Computed values

compound	system	functional	remark	log10(k_∞/k_coll) at 100 °C	log10(k_∞/k_coll) at 200 °C	log10(k_∞/k_coll) at 300 °C	log10(k_∞/k_coll) at 400 °C
gas-phase abstraction Al(CH3CH(CH3)O)(CH3)2 + CF3 → Al(CH3CH(CH3)O)(CH2)(CH3) + CHF3	-	transition-state theory with Eckart tunneling on ωB97M-V//ωB97X-D3(BJ)	-	-9.3	-8.7	-8.3	-8.0
the gas-phase insertion MoCp2Cl2 + SiCl2 → Mo(SiCl3)Cp2Cl	-	transition-state theory with Eckart tunneling on ωB97M-V//ωB97X-D3(BJ)	this method missed its lab check on rates; spin-contaminated; may be far slower at low pressure	-8.3	-8.1	-7.9	-7.7
the gas-phase oxidative addition RhCl3 + N2H4 → Rh(NH2)2Cl3	-	transition-state theory with Eckart tunneling on ωB97M-V//ωB97X-D3(BJ)	this method missed its lab check on rates; a ground state's spin is unsure; spin-contaminated; may be far slower at low pressure; the pair may be trapped as a complex	-6.9	-6.6	-6.3	-6.0
gas-phase H₂S oxidative addition at the iridium center of [Ir(acac)(CO)₂] affording [IrH(acac)(SH)(CO)₂]	acac: acetylacetonate	transition-state theory with Eckart tunneling on ωB97M-V//ωB97X-D3(BJ)	this method missed its lab check on rates; may be far slower at low pressure	-15.9	-13.4	-11.7	-10.5